Simulation summary

Calculations on diffusion of the pair of substitutional W and a vacancy on Cu sites along the (211) twin boundary in θ-CuAl2 with RPBE (remark: not checked against measurements; the defect's lowest form includes an antisite, and might come apart) yield a point-defect segregation energy from bulk CuAl2 (negative if exothermic) of -1.08 eV.
With PBEsol ΔSCF on r2SCAN+rVV10 geometries, we obtain for a surface Ti atom (bonded to 3 N, and to 2 O of the adsorbate; 0.1 Å above the adsorbate-free surface's top heavy atom) beside reacted RuO4 (split into Ru (on Ti) and 4 × O (on Ti)) on bare TiN(111), ending in Ti (adsorbate coverage of 1.08 per nm²) (remark: its lab check passed, but had no case like this; its calibration, in a metal, may not carry over; other products may be lower) a Ti 2p3/2 binding energy (referenced to the Fermi level, calibrated to one measured line) of 454.83 eV.
With r2SCAN+rVV10, we obtain for the etch step Cl2(g) → Cl (held as an anion, near the surface but with no covalent bond to it) + Cl (on its neighbour Si), with the surface's Si-Si parted (the first reaction of Cl2 near the Si-Si back bond of (*Si)2(*SiH)SiCl) on Si(100)-(2×1) slab fully H-capped at the dimers, one H per dimer atom (lateral cell area of 1.18 nm²) (remark: this method missed its lab check on barriers; a lower path may exist; a structure isn't fully relaxed; another bond may react more easily) an activation energy from the adsorbed state of 0.55 eV, a relative energy of the transition state, with the separated reactants as zero of 0.28 eV, a transition-state energy relative to the final state, E_TS − E_FS of 0.77 eV and a largest cumulative energy rise between any state and a later one on the reaction pathway of 0.55 eV.
With r2SCAN on r2SCAN+rVV10 geometries, we obtain for a surface O atom (bonded to H and Al, and to Hf of the adsorbate; donating an H bond to N; 0.5 Å below the adsorbate-free surface's top heavy atom) beside intact adsorbed Hf(NEt2)4 on OH-terminated amorphous Al2O3 (7.2 OH nm⁻²) (adsorbate coverage of 0.45 per nm²) (remark: one small patch, and a learned potential made the glass; the surface is metastable, as it has a lower form; at best metastable, as a reacted form is lower) a Bader charge on O in the ground state of -1.48 e and a final-state Bader charge of O, including the core-hole charge of -0.90 e.
With HSE06 ΔSCF on r2SCAN+rVV10 geometries, we obtain for a Si atom (in C3H10NSi; bonded to N and 3 C) of reacted SiMe3(NHSiMe3) (split into C3H10NSi (on Hf) and C3H9Si (on O)) on bare, unpassivated (001) surface of the monoclinic polymorph of HfO2 (adsorbate coverage of 0.95 per nm²) (remark: not checked against measurements; the surface is metastable, as it has a lower form; other products may be lower) a Si 2p3/2 core-level shift with respect to Si with N and 3 C neighbors in free SiMe3(NHSiMe3) of -0.16 eV.
With RPBE on rescaled r2SCAN geometries, we obtain for a free-standing 0.45 nm diameter [111] nanowire of OsAl (space group Pm-3m) (6 atoms per repeat, as Al3Os3, 300 K, current along the wire) (remark: not checked against measurements) a ballistic Landauer conductance of 4.00 G₀, a G_ballistic/A of 1.94 ×10¹⁵ S/m², a ballistic conductance per unit area relative to bulk of 1.44 and a σ/σ_bulk (same constant τ) of 1.33.
With HSE06 hybrid DFT, we obtain for As on Al's site in GaAlSb2 (space group P-4m2) (an ordered alloy) a ZPL for capture of a valence-band hole (initial charge state 0) of 0.60 eV, a lattice reorganization energy λ (h⁺ capture, initial q = 0) of 0.09 eV, a luminescence band maximum for radiative capture of a hole by the defect with charge 0 of 0.52 eV and an emission FWHM at 300 K for hole capture in charge state 0 of 0.16 eV.
Calculations on a fluorine–zinc defect pair (F_N–Zn_Ga) in GaN (charge +1, atom: N with 3 Ga at 1.91 to 1.93 Å and 1 Zn at 1.95 Å, 1.9 Å from the defect) with r2SCAN meta-GGA yield a ground-state Bader charge of N of -1.59 e and a defect-induced change in the Bader charge on nitrogen of 0.02 e.
Calculations on the splitting of the silicon–hydrogen bond of Si(SiH3)3–H (a cluster mimicking silicon) by HF dissolved in water (associative pathway, 2 additional explicit waters, etchant concentration 1 mol/L) with ωB97M-V/C-PCM//B3LYP-D4 (remark: this method missed its lab check) yield a Gibbs free energy of activation ΔG‡ at 25 °C for the greatest climb from the reactants or any previously reached minimum of 148.1 kJ mol⁻¹ and a log10 of the per-bond transition state theory rate in s⁻¹ at 25 °C in 1 M etchant of -13.2.
Calculations on the band of the antisymmetric Mo-F stretch of F bonded to Mo and W (mixed with the W-F stretch of F bonded to Mo and W; 2 modes per cell) at the reacting site after the step MoF6 → MoF5* + F* on adsorbate-free W(110) (lateral cell size 1.1 nm²) with r2SCAN+rVV10 (remark: such values missed their lab check in r2SCAN+rVV10; the product may have lower forms) yield an intensity-weighted centroid of the harmonic frequencies of 484 1/cm.
Calculations on a bilayer of boron phosphide on WSSe (S-W-Se from the bottom) in AbA Ba stacking (registry given bottom first, anions in caps, strained to a shared lattice constant a) with optB86b-vdW (remark: not checked against measurements; sensitive to the choice of valence shells) yield an interlayer distance between facing atomic planes of 3.546 angstrom.
With harmonic transition-state theory on rev-vdW-DF2, we obtain for Ir(CH2CHCH2)(CO)3* → Ir(CH2CHCH)(CO)3* + H* on Ir(211) precovered with 7.7 CO/nm² (simulation cell of 1.82 nm² in the surface plane) (remark: this method missed its lab check on clean surfaces' barriers; an adsorbed state may be short-lived; it may split as it lands; only an estimate, as no saddle converged; may be too fast, as any rise to the separated fragments isn't counted) a log₁₀ of the forward rate constant k_f (s⁻¹) at 200 °C of 2.9, a log₁₀ of the forward rate constant k_f (s⁻¹) at 300 °C of 4.8 and a log₁₀ of the forward rate constant k_f (s⁻¹) at 400 °C of 6.2.
Calculations on O-site N near the a-SiO2/a-InGaZnO4 interface (distance to interface 1 = 6.5 Å, in a-InGaZnO4, nearest neighbors 1 × Ga, 1 × In, 1 × Zn) with TASK (remark: one site in one model; includes a wider rearrangement of the stack; its depth differs with its charge; the same calculation in HSE06 missed its lab check) yield an effective U for charge state +1 of -0.67 eV and an effective U for charge state 0 of 0.01 eV.
With r2SCAN+rVV10, we obtain for a shorted metal-ferroelectric-metal structure of Pca2_1 HfO2(111) with Co(0001) as top and bottom electrodes (6 cation planes thick, hcp Co strained to fit the film, abrupt single-domain model, polarization counted from cubic fluorite, at the interface that the polarization points away from) (remark: not checked against measurements; an electrode reconstructed) a 2D density of O(film)···Co(electrode) close contacts of 13.4 per nm², a minimum O(film)–Co(electrode) interatomic distance d_min of 1.97 angstrom, a mean contact distance between the film's oxygen and the electrode's cobalt atoms of 2.09 angstrom, a 2D density of Hf(film)···Co(electrode) close contacts of 29.0 per nm², a minimum Hf(film)–Co(electrode) interatomic distance d_min of 2.91 angstrom and a mean contact distance between the film's hafnium and the electrode's cobalt atoms of 3.18 angstrom.
Calculations on the band of the Al-Si stretch of Si bonded to Al and three C (mixed with the motion of the slab's own bonds; 2 modes per cell) at the reacting site before the step SiMe3* → SiMe2* + Me* (earlier: SiMe3(NMe2) dissociates at its bond to NMe2) on adsorbate-free Al(111) (lateral cell size 1.1 nm²) with rev-vdW-DF2 (remark: such values missed their lab check in r2SCAN+rVV10) yield an intensity-weighted centroid of the harmonic frequencies of 359 1/cm.
With DD-PBE0, we obtain for hydrogen interstitial in a-Ga2O3 (S3 (180-atom structural model)) (remark: a learned potential made the glass; the activation energy is too high, to judge by measurements) a percolation barrier for migration, referenced to the deepest site, charge +1 of 1.11 eV.
Calculations on an O atom (bonded to 2 In and 1 Zn; 3.68 Å from the defect) at two interstitial H from a split H2 (charge 0; as one H on metal and a hydroxyl; the metals nearest to either H are In at 1.8 Å, Zn at 2.3 Å, In at 2.6 Å, In at 2.8 Å and In at 3.2 Å) in amorphous ternary oxide containing indium and zinc in a mole ratio of 5 to 1 with HSE06 on r2SCAN geometries (remark: such values missed their lab check; a learned potential made the glass) yield a NQCC C_Q for ¹⁷O of 2.87 MHz.
Calculations on layered hexagonal (held flat) AlN with Mg on 12.5% of the cation sites and Zr on 12.5% of the cation sites, with the dopants filling adjacent basal planes in turn (no external stress, supercell composition Al36Mg6Zr6N48) with HSE06 on r2SCAN+rVV10 geometries (remark: not checked against measurements) yield a valence band offset relative to the wurtzite phase (anion-aligned) of 0.22 eV and a conduction band minimum relative to that of the wurtzite phase, anion-aligned of 0.59 eV.
Calculations on an otherwise bare NiSi(010) slab (Pnma, with b the smallest lattice parameter) carrying 3.5 O adatoms per nm² (lateral cell area of 1.13 nm²) with r2SCAN+rVV10 (remark: a rebuilt layer, which a real surface needn't reach; from a provisional projection; the starting surface has a lower form) yield a bond-averaged O-Si ICOHP for added O atoms with Si coordination number 2 of -7.48 eV and an avg. O-Si bond order from ICOBI, added O on 2 Si of 0.72.
With ωB97X-D3(BJ), we obtain for the homogeneous gas reaction in which Pt(CH3)2(CO) oxidatively adds Cl2 to afford Pt(CH3)2Cl2(CO) a Cl–Cl distance of the broken bond in the product of 4.58 angstrom, a Mayer bond index of the former Cl–Cl bond in the product of 0.12, a r(Pt–Cl) for the bond formed in the product of 2.29 angstrom, a Mayer bond order (MBO) of the newly formed Pt–Cl bond in the product of 0.81 and a Hirshfeld charge on Pt in the product of 0.49 e.
With r2SCAN on HSE06 geometries, we obtain for Os on Mg's site in MgO (space group Fm-3m) (charge +1, spin 1/2, about D4h symmetry, nucleus: O with 1 Os at 2.07 Å and 5 Mg at 2.13 to 2.16 Å, 2.07 Å from the atom with the most spin, mean of 4 alike) (remark: in a test radical the isotropic part was over 25% off the all-electron value) an isotropic ¹⁷O HFCC of -7.79 MHz and an anisotropic ¹⁷O hyperfine coupling constant b (A∥ = a + 2b) of -8.78 MHz.
With rev-vdW-DF2, we obtain for OH* → H* + O* on Rh(100) (remark: not checked against measurements) a Δ_rE for separately adsorbed species of 0.03 eV.
Calculations on an O vacancy with added F near the interface of Al2O3 on GaN(0001) (4.8 Å into the amorphous Al2O3 from interface 1, the Ga face, (0001), of GaN against Al2O3) with HSE06 hybrid DFT (remark: one site in one model; not checked against measurements) yield an energy gained by binding F, relative to interstitial F 5.2 Å into a-Al2O3, for E_F at the GaN conduction-band edge of 0.34 eV.
Calculations on a gallium–vacancy defect pair (Ga_Al–V_N) in AlN (charge +2, spin 1/2, about Cs symmetry, nucleus: Al with 4 N at 1.87 to 1.91 Å, 3.02 Å from the atom with the most spin, mean of 2 alike) with HSE06 hybrid DFT (remark: rough, as it's sensitive to the k-mesh; the isotropic part lacks core polarization) yield an aluminum-27 A-tensor principal value closest to zero of 8.54 MHz, an intermediate-magnitude principal value of the ²⁷Al hyperfine tensor of 8.68 MHz and a largest-magnitude principal component of A(²⁷Al) of 10.7 MHz.